Simulation summary

Task: estimate the ωB97M-V//ωB97X-D3(BJ) result for the process V(CF3)Cl3(g) + e⁻ → V(CF3)Cl2(g) + Cl⁺(g) + 2e⁻ (remark: not checked against measurements).
Answer: thermochemical reaction threshold ΔE(0 K) 16.13 eV

Task: estimate the optB88-vdW//rev-vdW-DF2 result for the reaction Rh(cyclo[CH2CH2CHCHCH2CHCHCH])(EtCp)* → Rh(EtCp)* + cyclo[CH2CH2CHCHCH2CHCHCH]* on Rh(211) (remark: the same calculation in rev-vdW-DF2 missed its lab check; close to its periodic image, so may depend on the cell's size; the barrier may be far too high, as the path may not begin at the reactant's lowest pose).
Answer: activation energy (E_a) relative to the adsorbed reactant state 0.76 eV

Task: estimate the r2SCAN result for an O atom (bonded to 1 In and 3 Zn; 3.80 Å from the defect) at interstitial H (charge -1; as H on metal; nearest metals Zn at 1.6 Å, Zn at 1.8 Å, In at 2.2 Å, Zn at 2.6 Å and Zn at 3.4 Å) in amorphous indium zinc oxide with an atomic In:Zn ratio of 1:3 (remark: such values missed their lab check; a learned potential made the glass; usually not the lowest form at this charge; includes a lasting rearrangement of the glass).
Answer: NQCC C_Q for ¹⁷O 4.15 MHz and η_Q 0.16

Q: What does LAK + Boltzmann transport with a constant relaxation time give for BaRhGe3 (I4mm) (r2SCAN structure) (remark: the same calculation in r2SCAN missed its lab check on Hall coefficients for a constant mean free path; a component's sign depends on the scattering that is assumed)?
A: The low-field ordinary Hall constant at 295 K for a field applied along the a direction (positive if hole-like) is 2.25 ×10⁻¹⁰ m³/C, the low-field ordinary R_H (295 K, H ∥ c) is 2.88 ×10⁻¹⁰ m³/C and the ordinary R_H at 295 K (low-field limit, directional average, negative if electron-like) is 2.46 ×10⁻¹⁰ m³/C.

Task: estimate the rev-vdW-DF2//r2SCAN+rVV10 result for the ligand transfer Cl* + BBr3 → Br* + BClBr2, which hands Br to a top Hf atom (originally bonded to 4 O and 3 Cl) on chlorinated monoclinic HfO2(-111), with 9.2 Cl per nm² (1.31 nm² cell) (remark: not checked against measurements; a far lower form of the product probably exists; includes the strain of a crowded layer).
Answer: reaction energy at infinite separation of both reactants and products -0.04 eV, ΔE_rxn (separated reactants → adsorbed products, before desorption) -0.31 eV and E_des of the gaseous product 0.26 eV

Task: estimate the ωB97M-V//ωB97X-D3(BJ) result for gaseous SiH3(OtBu) (name: (tert-butoxy)silane).
Answer: O 2p contribution to the orbital from which the electron is removed in vertical ionisation 54 %, C 2p contribution to the orbital from which the electron is removed in vertical ionisation 22 %, H 1s contribution to the orbital from which the electron is removed in vertical ionisation 20 % and root-mean-square (RMS) radius of the orbital from which the electron is removed in vertical ionization 1.8 Å

Task: estimate the r2SCAN+rVV10//rev-vdW-DF2 result for CH3CH* dissociation into CH3C* + H* on ScSi(010) (Sc/Si termination, c < a < b setting) (remark: the same calculation in rev-vdW-DF2 missed its lab check).
Answer: activation energy (E_a) relative to the adsorbed reactant state 0.90 eV

Q: What does HSE06 give for an O vacancy near the interface of monoclinic HfO2 with its (001) face on amorphous SiO2 (0.6 Å into the amorphous SiO2 from interface 2, at a site bonded to 1 Hf + 1 Si) (remark: one site in one model; one charge is only metastable; this method missed its lab check)?
A: The VBM-referenced vertical level of monoclinic HfO2, charge -2 to -1 is 4.87 eV, the E(q = -1, geometry of q = -2) − E(q = -1, relaxed geometry) is 0.94 eV and the mass-weighted displacement ΔQ between charge states -1 and -2 is 2.5 amu^½ Å.

Task: estimate the LDA on r2SCAN+rVV10 geometries result for a shorted capacitor of wurtzite Al0.67Sc0.33N (0001) between Mo(110) electrodes (8 cation planes thick, ordered alloy with zigzag chains of the rarer cation, bcc Mo strained to fit the film, abrupt single-domain model, with 1 N added for each outermost cation at its top interface, polarized toward the top interface) (remark: not checked against measurements).
Answer: out-of-plane E-field in the film (negative if depolarizing) 5.0 MV/cm

Task: estimate the r2SCAN-D4/SMD//B3LYP-D4 result for rupture of the silicon–oxygen bond of the low-k organosilicate model compound Si(CH3)3-OSiH3 by H3PO4 in an aqueous medium (3 further explicit waters, etchant at 1 mol/L, direct path with no adduct) (remark: this method missed its lab check).
Answer: ΔG‡(25 °C, largest rise from reactants or any earlier minimum) 103.8 kJ mol⁻¹ and log10 of the reaction rate per bond in 1/s from the Eyring equation at 25 °C with 1 M etchant -5.4

Task: estimate the HSE06 result for the tin-vacancy pair (Sn_{Ga}–Va_{Ga}) in wurtzite GaN (P6_3mc) (net spin 2 μB at charge 0 and 1 μB at charge -1) (remark: the carrier changes its orbital on the way; from an extrapolated curve; such barriers missed their lab check, and real ones can be far lower).
Answer: hole capture barrier E_b (classical, CCD, initial charge state q = -1) 0.48 eV

Q: What does r2SCAN+rVV10 give for the wurtzite polymorph of Ga0.75Sc0.25N with 4.17 vacancies per 100 cation sites charge-balanced by 4.17 vacancies per 100 N sites (stress-free, one quasi-random Ga34Sc12N46 cell)?
A: The mean Born effective charge of Ga, ⊥ c is 2.64 e, the mean BEC of Ga along c is 2.73 e, the mean Born effective charge of Sc, ⊥ c is 3.23 e, the mean BEC of Sc along c is 3.26 e, the mean Born effective charge of N, ⊥ c is -2.80 e and the mean BEC of N along c is -2.86 e.

Task: estimate the PBE0-D3(BJ)//ωB97X-D3(BJ) result for bond breaking in a free AuH molecule to give neutral Au and H atoms (remark: not checked against measurements).
Answer: bond strength (BDE, 0 K) 2.94 eV

Q: What does HISS give for an O vacancy near the interface of amorphous HfO2 on amorphous Al2O3 (5.0 Å into the amorphous Al2O3 from interface 1, total charge 0, reaction: the O vacancy + H2 → 2 H on its cations) (remark: one path at one site in one model; may include a change elsewhere in the stack; not checked against measurements)?
A: The energy of the initial state with respect to the neutral site plus free H2 is 2.85 eV, the E_TS relative to neutral site + H2(g) is 3.16 eV and the ΔE_FS vs. neutral site + H2(g) is -0.50 eV.

Task: estimate the r2SCAN+rVV10 result for the etch step *Cu + *I → CuI(g) (the Cu is an adatom, and takes I from the terrace) on Cu(111) at a terrace loading of 1.1 I/nm² (0.88 nm² cell) (remark: not checked against measurements).
Answer: reaction energy to the separated products 3.02 eV, reaction energy to the adsorbed products, before desorption -0.10 eV and E_des of the gaseous product 3.11 eV

Q: What does r2SCAN+rVV10 with PBEsol's Born charges and ε∞ give for a perovskite cell of 4 SrTiO3 units with co-substitution of 1 Sr by La and 1 Ti by Al (lowest arrangement found, (110) film clamped to the lattice of SrRuO3, space group P1, pseudocubic axes a ≤ b, single domain at 0 K and fixed strain) (remark: this method missed its lab check; functionals disagree on how polar it is; for one orientation of the dopants; the cell is polar, so this may be a frozen ferroelectric's response; its symmetry isn't settled; r2SCAN+rVV10 missed a lab check of how strain shifts anatase's soft mode; omits the quantum motion that keeps real SrTiO3 non-polar)?
A: The change in out-of-plane polarization from 0 to 1 MV/cm, for the softer sign of the field is 11.74 μC/cm² and the electrostatic energy density stored at 1 MV/cm in the dielectrically softer direction along the film normal is 3.98 J/cm³.

Q: What does B3LYP-D4/C-PCM give for the first intermediate in the aqueous cleavage of the Si-O bond of SiF3-OSiH3 (a cluster model of SiO2) by NH3 (3 further explicit waters, etchant at 1 mol/L, associative path; at this point: adduct)?
A: The silicon–oxygen separation along the bond to the leaving group is 1.639 Å.

Task: estimate the r2SCAN + T-matrix and Boltzmann transport result for indium incorporated on the carbon sublattice in 4H-SiC (P6_3mc) (4H polytype, hexagonal (h) C site, charge +2, 3 unpaired electrons, no free-carrier scattering, 1e20 defects/cm³) (remark: this method missed its lab check on dopants that give free carriers; the defect's scattering is probably a little low; leaves out scattering by the defect's spin or reorientation).
Answer: mean phonon-defect scattering rate at 2 THz (force-constant perturbation only) 0.33 ns⁻¹, mean phonon-defect scattering rate at 3 THz (force-constant perturbation only) 1.8 ns⁻¹, mean phonon-defect scattering rate at 4 THz (force-constant perturbation only) 7.0 ns⁻¹, mean phonon-defect scattering rate at 6 THz (force-constant perturbation only) 280 ns⁻¹, mean phonon-defect scattering rate at 8 THz (force-constant perturbation only) 150 ns⁻¹ and mean phonon-defect scattering rate at 12 THz (force-constant perturbation only) 120 ns⁻¹

Task: estimate the rev-vdW-DF2 result for pseudomorphic Pt on Rh(110) (remark: the same calculation in r2SCAN+rVV10 missed its lab check on wetting).
Answer: incremental formation energy per atom of layer 1 vs. unstrained bulk metal (negative values indicate wetting) -0.33 eV, differential formation energy per atom of monolayer 2 (reference: unstrained bulk metal) -0.06 eV, differential formation energy per atom of monolayer 3 (reference: unstrained bulk metal) 0.06 eV, excess surface energy of the monolayer-covered substrate over the bare substrate, bulk-metal reference -0.51 J m⁻² and first-monolayer subsurface energy relative to the surface overlayer, per atom (negative if burial is favoured) 0.23 eV

Task: estimate the B2GP-PLYP-D3(BJ)//ωB97X-D3(BJ) result for gaseous Mo(CO)2(PH3)⁺ (doublet, cation of: dicarbonyl(phosphine)molybdenum) (remark: a ground state's spin is unsure).
Answer: relative electronic energy of the quartet state (doublet = 0) 0.33 eV

Task: estimate the r2SCAN+rVV10//rev-vdW-DF2 result for NO/TaSi2(10-12) adlayer system with Si termination (1.53 nm² cell) (remark: not checked against measurements; the surface itself rearranges; may be too high, as it was run without spin).
Answer: mean energy of adsorption per adsorbed species at 0.7 nm⁻² (more negative = stronger binding, zero = unbound) -2.91 eV, mean energy of adsorption per adsorbed species at 2.6 nm⁻² (more negative = stronger binding, zero = unbound) -2.77 eV, mean energy of adsorption per adsorbed species at 3.9 nm⁻² (more negative = stronger binding, zero = unbound) -2.66 eV and mean energy of adsorption per adsorbed species at 7.9 nm⁻² (more negative = stronger binding, zero = unbound) -2.44 eV

Task: estimate the ωB97M-V with measured sublimation enthalpies and rev-vdW-DF2's formation energy of the solid result for the reaction 2 Ni(Me-amd)2(g) + SiH3CH3(g) → Ni2Si(s) + 2 HMe-amd(g) + 2 CH3NCCH2(g) + 2 CH2NH(g) + 3/2 H2(g) + CH3(g) (HMe-amd: N,N'-dimethylacetamidine, Me-amd: N,N'-dimethylacetamidinate) (remark: this method missed its lab check).
Answer: 298 K reaction enthalpy 2.76 eV

Q: What does r2SCAN on r2SCAN+rVV10 geometries give for bulk tetragonal (P42/nmc) ZrO2 (remark: not checked against measurements)?
A: The relative energy with the bulk monoclinic (P21/c) phase set to zero is 79.8 meV per cation.

Task: estimate the r2SCAN+rVV10 result for one Co atom adsorbed on bare NiSi(010) (Pnma, b < a and b < c) (remark: functionals disagree on its spin; the thin slab distorts; the surface is metastable, as it has a lower form).
Answer: shortest distance to an Si atom at the most stable adsorption site 2.23 Å, height above the topmost atom of the clean surface at the most stable adsorption site 0.43 Å, net atomic charge from Bader analysis at the most stable site -0.24 e and abs(m_s) of the adatom from Hirshfeld partitioning, lowest-energy adsorption site 1.12 Bohr magnetons